Computed values

Crystal, Functional, Result
Ti(N(CH3)2)2Cl2 adsorbed on Al-terminated Al3Ti(110), rev-vdW-DF2, shortest bond between an Ti atom of the adsorbate and an Ti atom of the surface 2.82 Å; minimum bond length from adsorbed-species titanium to surface aluminum 2.92 Å; minimum bond length from adsorbed-species nitrogen to surface aluminum 1.97 Å; minimum bond length from adsorbed-species chlorine to surface aluminum 2.46 Å; adsorbate Ti–N bond length 2.27 Å; maximum C-N bond length within the adsorbate 1.49 Å
TiCl2* on γ-TiAl(110) with Al termination, rev-vdW-DF2, shortest bond between an Ti atom of the adsorbate and an Ti atom of the surface 2.62 Å; minimum bond length from adsorbed-species titanium to surface aluminum 2.83 Å; minimum bond length from adsorbed-species chlorine to surface aluminum 2.49 Å; adsorbate Ti–Cl bond length 2.34 Å